First-principles data

| crystal | symmetry | case | observed | theory | result |
|---|---|---|---|---|---|
| CaIrLa₂ | R3m, #160 | - | - | LAK | DOS within ~0.4 eV of EF 0.927 states/eV per atom |
| Co₇Ir | Fm3̄m, #225 | neutral V_Co center (next to 12 Co), simulation box of 32 atoms | - | r²SCAN | DOS within ~0.4 eV of EF 0.750 states/eV per atom; spin polarisation in the vicinity of the Fermi level -60.90 %; maximum local spin moment 2.016 μ_B |
| CrIrSiV | F4̄3m, #216 | In_Si center, 25% In doping | - | SOGGA | DOS within ~0.4 eV of EF 0.671 states/eV per atom |
| Al₂NiPd₃Zr₂ | P3m1, #156 | neutral V_Ni center, simulation box of 32 atoms | - | LDA | DOS within ~0.4 eV of EF 0.643 states/eV per atom |
| ScPt3Al2 | P63/mmc | neutral Sc-on-Al antisite, 48-atom cell | - | rMS-RPBEl | DOS within ~0.4 eV of EF 0.282 states/eV per atom |
| Hf₂InTe₄ | P2/m, #10 | neutral In_Hf center (site 2 of 2), simulation box of 28 atoms | - | BEEF-vdW | DOS within ~0.4 eV of EF 0.344 states/eV per atom |
| In2GaTe3 | P-3m1 | Sn substituting for Ga, 1 in 4 | - | r2SCAN+rVV10 | DOS within ~0.4 eV of EF 0.429 states/eV per atom |
| TiNb2WAl12 | Cmm2 | neutral Nb vacancy (site 1 of 2), 48-atom cell | - | HSEsol | DOS within ~0.4 eV of EF 0.179 states/eV per atom |
| FeRu₂Sn₃ | Imma, #74 | - | - | r²SCAN | DOS within ~0.4 eV of EF 0.466 states/eV per atom; spin polarisation in the vicinity of the Fermi level -26.29 %; maximum local spin moment 2.849 μ_B |
| GeMo₂Si₇W₂ | P4mm, #99 | neutral V_Ge center, simulation box of 48 atoms | - | HSE | DOS within ~0.4 eV of EF 0.201 states/eV per atom |
| MoTaW₆ | P4/mmm, #123 | Zr_Ta center, 1/4 substitution | - | r2SCAN+SOC | DOS within ~0.4 eV of EF 0.373 states/eV per atom |
| CuAl2-type iron digermanide | - | Sb_Fe center, 1/8 substitution | - | HSE | DOS within ~0.4 eV of EF 0.293 states/eV per atom; spin polarisation in the vicinity of the Fermi level 11.49 %; total spin moment ms of the cell 16.05 μ_B; maximum local spin moment 2.929 μ_B |
| C₂TcU | Pnma, #62 | N_C center (next to 2 Tc and 4 U), 6.25% N doping | - | r²SCAN | DOS within ~0.4 eV of EF 1.225 states/eV per atom |
| purple plague (AuAl₂) | - | Sn_Al center, 1/16 substitution | - | sX-LDA | DOS within ~0.4 eV of EF 0.250 states/eV per atom |
| AuScSn | P6̄2m, #189 | - | - | AM05 | DOS within ~0.4 eV of EF 0.607 states/eV per atom |
| Ag₂CoRu | P3̄m1, #164 | Mg_Ag center (next to 9 Ag and 3 Ru), 25% Mg doping | - | PBEsol+SOC | DOS within ~0.4 eV of EF 0.986 states/eV per atom; total spin moment ms of the cell 4.014 μ_B; maximum local spin moment 1.786 μ_B; maximum on-site orbital magnetic moment (absolute value) 0.110 μ_B |
| NbRh₂Zn | I4/mmm, #139 | neutral Nb_Zn center, simulation box of 32 atoms | - | r2SCAN+SOC | DOS within ~0.4 eV of EF 0.433 states/eV per atom |
| FeIn₂Rh₄Zn | P4/mmm, #123 | Sn_In center (site 1 of 2), 12.5% Sn doping | - | SOGGA | DOS within ~0.4 eV of EF 0.554 states/eV per atom; spin polarisation in the vicinity of the Fermi level -53.41 %; total spin moment ms of the cell 17.39 μ_B; maximum local spin moment 3.238 μ_B |
| Al₁₆Ni₇Ti₆ | Fm3̄m, #225 | Co_Ni center (site 1 of 2), 1/7 substitution | - | r²SCAN | DOS within ~0.4 eV of EF 0.382 states/eV per atom |
| CuGa₂LaPt₄ | R3̄m, #166 | Zn_Ga center, 12.5% Zn doping | - | SG4 | DOS within ~0.4 eV of EF 0.433 states/eV per atom |
| HfPd₆Zn₅ | Cmmm, #65 | - | - | BEEF-vdW | DOS within ~0.4 eV of EF 0.347 states/eV per atom |
| Ir₂VW | P4/mmm, #123 | neutral v_Ir center, simulation box of 32 atoms | - | GGA-PBEsol | DOS within ~0.4 eV of EF 0.809 states/eV per atom |
| Pt₂RuSc₃ | P4/mmm, #123 | - | - | LDA | DOS within ~0.4 eV of EF 0.467 states/eV per atom |
| Ca2Ir4ZnP3 | P-4m2 | - | - | HSE | DOS within ~0.4 eV of EF 0.306 states/eV per atom |
| Al₄CoRh₂ | P4/mmm, #123 | - | - | HISS | DOS within ~0.4 eV of EF 0.267 states/eV per atom |
| PtFe | Pmma | - | PtFe (CuAuI type, P4/mmm): ordered moment = 2.8 μB (for Fe, 300 K, ordered, moment parallel to c, neutron diffraction) | r²SCAN | DOS within ~0.4 eV of EF 0.704 states/eV per atom; spin polarisation in the vicinity of the Fermi level -58.12 %; maximum local spin moment 3.211 μ_B |
| cadmium selenide | Fm3̄m, #225 | - | - | GGA-PBEsol | DOS within ~0.4 eV of EF 0.329 states/eV per atom |
| tetragonal AlPt₃ | P4/mbm, #127 | Sc_Al center, 1/8 substitution | - | r²SCAN | DOS within ~0.4 eV of EF 0.559 states/eV per atom |
| InPd₃ | Pm3̄m, #221 | Sn_In center, 1/8 substitution | - | LDA | DOS within ~0.4 eV of EF 0.756 states/eV per atom |
| Si₈Ti₇V | Pmmm, #47 | - | - | r2SCAN+SOC | DOS within ~0.4 eV of EF 0.569 states/eV per atom |
| Al₅Ba₂SnSr₃ | P6̄m2, #187 | - | - | HSE | DOS within ~0.4 eV of EF 0.267 states/eV per atom |
| SeZn₄Zr₃ | I4/mcm, #140 | S_Se center, 1/4 substitution | - | GGA-PBEsol | DOS within ~0.4 eV of EF 0.489 states/eV per atom |